Simulation summary

Crystal	Case	Method	Remark	Isotropic ¹¹⁵In hyperfine coupling [MHz]	Principal ¹¹⁵In hyperfine value (smallest in size) [MHz]	Principal ¹¹⁵In hyperfine value (middle in size) [MHz]	Principal ¹¹⁵In hyperfine value (largest in size) [MHz]
amorphous InGaZnO₄ generated with a cooling rate of 270 K/ps	In atom (neighbours O at 2.02, 2.11, 2.16, 2.20 and 2.26 Å; nearest metal Zn at 3.03 Å; 5.02 Å from the defect) at an O vacancy (charge +1; the missing O was bonded to 2 In and 2 Zn; nearest metals Zn at 1.9 Å, In at 2.2 Å, In at 2.3 Å, Zn at 2.5 Å and Zn at 3.2 Å)	r2SCAN meta-GGA	not checked against measurements; a learned potential made the glass; this method's Ga and In couplings were 30 to 70% too small in two measured radicals; the isotropic part lacks core polarization; this form is never the stable one in HSE06	115	112	112	120